Simulation summary

R3m InGaZnO4 with La substituted for 6.25% of the Zn atoms (7.7×10²⁰ cm⁻³), crystal with Ga and Zn in separate layers, periodic array of neutral dopants, at the undoped r2SCAN lattice, no spin-orbit coupling by TASK on r2SCAN geometries (remark: the same calculation in HSE06 missed its lab check) -> EF − EV 3.651 eV, absorption-edge blueshift 0.983 eV, optical effective mass of electrons m*_opt 0.405 mₑ, plasma energy Ep without background dielectric screening 1.62 eV
fluorinated ZnO(10-10) in the wurtzite structure, 11.9×10¹⁴ F/cm², ligand transfer F* + CH3OH → OCH3* + HF, which hands OCH3 to a top Zn atom (originally bonded to 4 F and 1 O), 1.34 nm² cell by transition-state theory on HSE06-D3(BJ)//r2SCAN+rVV10 (remark: r2SCAN+rVV10 missed its lab check on barriers; a higher saddle may lie on the way; the products lie above the transition state; the surface is metastable, as it has a lower form) -> log10 of the pseudo-first-order rate constant in s⁻¹ per free site, from the gas at 1 Torr and 150 °C 4.4, log10 of the pseudo-first-order rate constant in s⁻¹ per free site, from the gas at 1 Torr and 250 °C 4.0, log10 of the pseudo-first-order rate constant in s⁻¹ per free site, from the gas at 1 Torr and 350 °C 3.8, log10 of the surface reaction rate constant in s⁻¹ at 150 °C, from the adsorbed state 7.4, log10 of the surface reaction rate constant in s⁻¹ at 250 °C, from the adsorbed state 8.7, log10 of the surface reaction rate constant in s⁻¹ at 350 °C, from the adsorbed state 9.5